Simulation summary

formula & symmetry & functional & E$_{f}$ [eV per atom] \\
\hline
HfAl$_{2}$Mn$_{3}$ & P4/mmm, #123 & DFT-HSE06 & -0.10 \\
CdZn3Se3Te & R3m & DFT-HSE06 & -0.76 \\